DFT results

[r2SCAN+rVV10] low-density non-crystalline SiO2, one triplet O2 molecule, at the bottleneck of one simulation cell, in a ring of 9 Si and 9 O, centered 2.63 Å from the nearest atom of the unperturbed glass, shortest O–O contact 2.74 Å (remark: the glass is a bond-switching model; the search can miss sites where the gas takes an electron or reacts): hop distance over the barrier = 4.4 Å, maximum host-atom displacement between the endpoints of the migration step = 0.0 Å, activation energy for that single hop out of the shallower well (coarser computational settings) = 0.12 eV, saddle-point energy of that single hop relative to its lower-energy endpoint (lower-precision settings) = 0.13 eV
[RPBE ΔSCF on r2SCAN+rVV10 geometries] gaseous trimethyl(methylcyclopentadienyl)platinum (Pt(MeCp)Me3), C atom (bonded to 3 H and C), isolated molecule (remark: its lab check passed, but lacked some of these elements): C 1s photoelectron peak position on a vacuum-referenced binding-energy scale calibrated with one experimental line = 290.73 eV, XPS chemical shift of C 1s vs. C bonded to 4 H in CH4(g) = -0.11 eV